{"formula": "amorphous Ta2O5 with 4.7 OH per nm²", "case": "MoOF4 adsorbed, 1.27 nm² cell", "xc": "transition-state theory on HSE06-D3(BJ)//r2SCAN+rVV10", "remark": "not checked against measurements; includes a surface proton's move; one patch of a glass that a learned potential made; the slab has a lower form", "Arrhenius activation energy of molecular desorption (250 °C) [eV]": 1.74, "log10 of the rate constant of molecular desorption in s⁻¹ (150 °C)": -2.4, "log10 of the rate constant of molecular desorption in s⁻¹ (250 °C)": 1.5, "log10 of the rate constant of molecular desorption in s⁻¹ (350 °C)": 4.2, "log10 of the rate constant of molecular desorption in s⁻¹ (450 °C)": 6.1}
{"formula": "amorphous HfO2 with 6.7 OH/nm²", "case": "AsH3 adsorbed, 1.19 nm² periodic slab model", "xc": "transition-state theory on ωB97M-V//r2SCAN+rVV10", "remark": "not checked against measurements; one patch of a glass that a learned potential made", "Arrhenius activation energy of molecular desorption (250 °C) [eV]": 0.47, "log10 of the rate constant of molecular desorption in s⁻¹ (150 °C)": 9.1, "log10 of the rate constant of molecular desorption in s⁻¹ (250 °C)": 10.2, "log10 of the rate constant of molecular desorption in s⁻¹ (350 °C)": 10.9, "log10 of the rate constant of molecular desorption in s⁻¹ (450 °C)": 11.4}
{"formula": "amorphous Si3N4 with 4.3×10¹⁴ cm⁻² NH2 and 4.3×10¹⁴ cm⁻² NH", "case": "trimethoxy(propyl)silane adsorbed, 1.16 nm² periodic slab model", "xc": "transition-state theory on optB88-vdW//r2SCAN+rVV10", "remark": "not checked against measurements; one patch of a glass that a learned potential made; the slab has a lower form", "Arrhenius activation energy of molecular desorption (250 °C) [eV]": 0.98, "log10 of the rate constant of molecular desorption in s⁻¹ (150 °C)": 7.8, "log10 of the rate constant of molecular desorption in s⁻¹ (250 °C)": 10.1, "log10 of the rate constant of molecular desorption in s⁻¹ (350 °C)": 11.6, "log10 of the rate constant of molecular desorption in s⁻¹ (450 °C)": 12.7}
{"formula": "amorphous Al2O3 with 7.2 OH/nm²", "case": "Mo(CO)6 adsorbed on a full inhibitor layer of hexanethiol (bound by HexSH + OH* → C6H13S* + H2O; 4.5 per nm²), less one molecule per cell,, 1.11 nm² periodic slab model", "xc": "transition-state theory on r2SCAN+rVV10", "remark": "not checked against measurements; one patch of a glass that a learned potential made; the slab has a lower form; with estimated vibrations", "Arrhenius activation energy of molecular desorption (250 °C) [eV]": 0.44, "log10 of the prefactor of molecular desorption in s⁻¹ (250 °C)": 16.4, "log10 of the rate constant of molecular desorption in s⁻¹ (150 °C)": 11.2, "log10 of the rate constant of molecular desorption in s⁻¹ (250 °C)": 12.2, "log10 of the rate constant of molecular desorption in s⁻¹ (350 °C)": 12.9}
{"formula": "amorphous SiO2 with 4.1 OH/nm²", "case": "HfCl4 adsorbed on a full inhibitor layer of dichlorodimethylsilane (bound by SiMe2Cl2 + H* → SiC2H6Cl* + HCl; 2.8 per nm²), less one molecule per cell,, 1.45 nm² periodic slab model", "xc": "transition-state theory on HSE06-D3(BJ)//r2SCAN+rVV10", "remark": "not checked against measurements; one patch of a glass that a learned potential made; the slab has a lower form; with estimated vibrations", "Arrhenius activation energy of molecular desorption (250 °C) [eV]": 1.03, "log10 of the rate constant of molecular desorption in s⁻¹ (150 °C)": 5.4, "log10 of the rate constant of molecular desorption in s⁻¹ (250 °C)": 7.7, "log10 of the rate constant of molecular desorption in s⁻¹ (350 °C)": 9.3}
{"formula": "clean ruthenium (0001) surface", "case": "MoO2Br2 adsorbed, 1.01 nm² periodic slab model", "xc": "transition-state theory on optB88-vdW//r2SCAN+rVV10", "remark": "not checked against measurements; the adsorbed molecule has a nearly broken bond", "Arrhenius activation energy of molecular desorption (250 °C) [eV]": 3.47, "log10 of the rate constant of molecular desorption in s⁻¹ (150 °C)": -23.2, "log10 of the rate constant of molecular desorption in s⁻¹ (250 °C)": -15.3, "log10 of the rate constant of molecular desorption in s⁻¹ (350 °C)": -10.0, "log10 of the rate constant of molecular desorption in s⁻¹ (450 °C)": -6.1}
{"formula": "clean molybdenum (110) surface", "case": "HfCl4 adsorbed on a full inhibitor layer of acetic acid (bound by AcOH → C2H3O* + O* + ½ H2; 3.9 per nm²), less one molecule per cell,, 1.54 nm² periodic slab model", "xc": "transition-state theory on optB88-vdW//r2SCAN+rVV10", "remark": "not checked against measurements; with estimated vibrations", "Arrhenius activation energy of molecular desorption (250 °C) [eV]": 2.20, "log10 of the rate constant of molecular desorption in s⁻¹ (150 °C)": -9.1, "log10 of the rate constant of molecular desorption in s⁻¹ (250 °C)": -4.1, "log10 of the rate constant of molecular desorption in s⁻¹ (350 °C)": -0.7}
{"formula": "bare W(110)", "case": "tetrakis(dimethylamido)hafnium adsorbed on a full inhibitor layer of 1,3-dimethylimidazol-2-ylidene (bound by IMe → C5H7N2* + ½ H2; 3.4 per nm²), less one molecule per cell,, 1.48 nm² cell", "xc": "transition-state theory on rev-vdW-DF2//r2SCAN+rVV10", "remark": "not checked against measurements; with estimated vibrations", "Arrhenius activation energy of molecular desorption (250 °C) [eV]": 0.74, "log10 of the rate constant of molecular desorption in s⁻¹ (150 °C)": 10.3, "log10 of the rate constant of molecular desorption in s⁻¹ (250 °C)": 12.0, "log10 of the rate constant of molecular desorption in s⁻¹ (350 °C)": 13.1}